First-principles data

LDA gives B3AlP2Sb2 (P3m1, trigonal) an average DOS within approximately ±0.2 eV of the Fermi level of 0.199 states/eV per atom.

r2SCAN predicts that Ag4Al3 (Immm, orthorhombic) (+2% (001) biaxial strain, out-of-plane dimension fixed) has an average DOS within approximately ±0.2 eV of the Fermi level of 0.262 states/eV per atom, a strain energy per atom of 8.422 meV atom⁻¹ and an average in-plane normal stress (+ tensile, − compressive) of 3.915 GPa.

HSE06 predicts that B20 NiSi (P213) (+2.4% uniaxial strain along [001]) has an average DOS within approximately ±0.2 eV of the Fermi level of 0.178 states/eV per atom, a strain energy per atom of -0.791 meV atom⁻¹ and an axial stress under uniaxial loading (tensile positive) of 0.601 GPa.

HSE06 gives Pd4ZnGaP (P4/mmm, tetragonal) (remark: doubtful) an average DOS within approximately ±0.2 eV of the Fermi level of 0.467 states/eV per atom.

HISS+SOC predicts that HfTiPd (P4/nmm, tetragonal) (constrained to the HfTiCu lattice) has an average DOS within approximately ±0.2 eV of the Fermi level of 0.523 states/eV per atom.

rev-vdW-DF2 gives Cu5In (C2/m) an average DOS within approximately ±0.2 eV of the Fermi level of 0.312 states/eV per atom.

PBEsol gives Au2HgGeTe4 (I-42m, tetragonal) (uniaxial strain ε = +1% along [100]) an average DOS within approximately ±0.2 eV of the Fermi level of 0.170 states/eV per atom, a strain energy per atom of 0.224 meV atom⁻¹ and an axial stress under uniaxial loading (tensile positive) of 0.253 GPa.

PBEsol predicts that Au2CrO2 (P-3m1, trigonal) (remark: doubtful) has an average DOS within approximately ±0.2 eV of the Fermi level of 0.500 states/eV per atom.

r2SCAN predicts that Rh2PtIn (P4/mmm, tetragonal) has an average DOS within approximately ±0.2 eV of the Fermi level of 0.727 states/eV per atom, an average electron speed at the Fermi level of 4.506 10⁵ m/s, a free-carrier plasma energy averaged over all directions of 5.672 eV, an in-plane Drude plasma frequency of 5.504 eV, an intraband plasma frequency ω_p (E ∥ c) of 5.995 eV and a product of resistivity and electron mean free path, averaged over directions of 8.714 10⁻¹⁶ Ω m².

rMS-RPBEl predicts that Nb2Pd (I4/mcm, tetragonal) (constrained to the Nb2Ni lattice) has an average DOS within approximately ±0.2 eV of the Fermi level of 0.998 states/eV per atom.

rVV10 predicts that Mg2Cu3S4Te (R3m, rhombohedral) (+3% [0001] uniaxial strain, lateral dimensions fixed) has an average DOS within approximately ±0.2 eV of the Fermi level of 0.664 states/eV per atom.

r2SCAN+rVV10 gives TaCo (Cmcm, orthorhombic) an average DOS within approximately ±0.2 eV of the Fermi level of 0.415 states/eV per atom and an average electron speed at the Fermi level of 3.038 10⁵ m/s.

SCAN gives cubic tetranickel nitride (remark: doubtful: the cells may be in different spin or electronic states, so their differences needn't come from the stated change) an average DOS within approximately ±0.2 eV of the Fermi level of 1.386 states/eV per atom, a spin polarization near E_F of -63.68 % and a maximum local spin moment of 0.865 μB.

TM predicts that TiTaAuC (R3m) has an average DOS within approximately ±0.2 eV of the Fermi level of 0.356 states/eV per atom and an average electron speed at the Fermi level of 2.537 10⁵ m/s.

HSE06 gives In3N2P (I-4m2, tetragonal) an average DOS within approximately ±0.2 eV of the Fermi level of 0.092 states/eV per atom.

r2SCAN+SOC predicts that B19 VPt has an average DOS within approximately ±0.2 eV of the Fermi level of 0.947 states/eV per atom.